Calculated properties

- moschelite (HgI) (I4/mmm, #139), -0.75% uniaxial strain along [100]: DFT-LDA electron effective mass 0.15 m_e
- TiMo3CN3 (P3m1, #156), +3.38% shear strain between [1-100] and [0001]: MS2 DOS near E_F (about ±0.2 eV) 0.311 states/eV per atom
- PbGeCS (P3m1, #156), -0.5% biaxial strain in the (0001) plane: PBE+D3 (remark: doubtful) DOS near E_F (about ±0.2 eV) 0.057 states/eV per atom
- HgCdC2O6 (R-3, #148), +4.5% biaxial strain in the (0001) plane: DFT (PBE) computed energy gap 1.15 eV
- ZnSnO2 (I4mm, #107): DFT-LDA C44 21.79 GPa
- MgEu2BSi2 (Fddd, #70): PBE+U magnetization M 2.39 Bohr magnetons per atom
- Ta2WMoP4 (Pmm2, #25), +1% uniaxial strain along [100]: PET-OMAD-S (machine-learned potential) mean atomic volume 14.8 Å³/atom
- ordered Mg0.25Zn0.75O (I-42m, #121), -0.75% biaxial strain in the (001) plane: DFT (PBE) strain perpendicular to the (001) plane 1.079 %
- PdAu4Cu3Sn4 (C2/m, #12): r2SCAN meta-GGA lattice constant a 5.807 Å, lattice parameter b 13.02 Å, length of lattice vector c 5.823 Å, crystal density 11.79 g/cm³, nearest-neighbor distance averaged over all atoms 2.700 Å, β (conventional cell) 93.26 °
- CdCu3O4, sheet, on the lattice of CdSn3O4: DFT (PBEsol) nearest-neighbor distance averaged over all atoms 1.883 Å, thickness between the outermost atoms 1.394 Å, Cu-site bond length averaged over the 4 nearest neighbours 1.982 Å
- YBiAl2O6 (P-3m1, #164): MACE-MPA-0 (machine-learned potential) heat of formation -2.74 eV atom⁻¹
- CuTiO2 (R3m, #160): SevenNet-0 (machine-learned potential) (remark: doubtful: it relaxed to a cell whose proportions differ from the given one's by over 8%; without LO-TO splitting) highest Γ-point phonon frequency 443 cm-1
- PbSiGe2 (P-4m2), +3% shear strain between [100] and [001]: rSCAN DOS near E_F (about ±0.2 eV) 0.059 states/eV per atom
- YGa2AlN4 (Pm, #6): DFT-LDA hole eff. mass (directional harmonic avg.) 1.730 m_e
- Cd6SSe2Te3 (P3m1, #156): Stillinger-Weber (force field) (remark: without LO-TO splitting) highest Γ-point phonon frequency 341 cm-1
- antiperovskite La3InN (Pm-3m): WC DOS near E_F (about ±0.2 eV) 0.520 states/eV per atom